First-principles data

r²SCAN run on C1 Mg1 Mn1 Y2 (P4/mmm, No. 123) finished: CIE L* = 71, CIE a* = -2, b* (CIELAB color) = -1, C*ab = 2
r2SCAN+rVV10 run on Pb2(C2O4)Br2 (C2/m) finished: cell volume per atom = 17.3 Å³ per atom
r²SCAN run on Ir2 Si3 (P6₃/mmc, No. 194) finished: unscreened free-electron (Drude) plasma energy = 5.83 eV, smallest eigenvalue of the unscreened plasma frequency tensor = 4.25 eV, lowest-energy plasmon = 22.16 eV, −ε1/ε2 at 633 nm = 0.03, solar absorptance αs (opaque) = 43 %, visible light transmittance of a 10 nm film = 33 %
r²SCAN run on Fe14 Mn1 Zn1 (Cmmm, No. 65) finished: mean atoms-in-molecules (AIM) charge on Mn = 0.26 e, mean atoms-in-molecules (AIM) charge on Fe = -0.01 e, mean atoms-in-molecules (AIM) charge on Zn = -0.13 e
r²SCAN run on Ba4CePd3O12 (C2/m) finished: mean Ba Bader volume = 23.3 Å³, mean Ce Bader volume = 14.7 Å³, mean Pd Bader volume = 10.7 Å³, mean O Bader volume = 13.2 Å³
r2SCAN+rVV10 run on P4N4Br8 (P42/n) finished: formation enthalpy = -0.41 eV/atom
r²SCAN run on Cu8 In3 Sn1 (P3m1, No. 156) finished: R(450 nm) = 70 %, R(550 nm) = 72 %, R(633 nm) = 76 %, R(650 nm) = 77 %
r²SCAN run on Ga4 Ir1 Pd3 (R3, No. 146) finished: single-crystal elastic constant C11 = 238 GPa, single-crystal elastic constant C12 = 127 GPa, single-crystal elastic constant C13 = 131 GPa, single-crystal elastic constant C33 = 248 GPa, single-crystal elastic constant C44 = 51.7 GPa, single-crystal elastic constant C14 = 2.3 GPa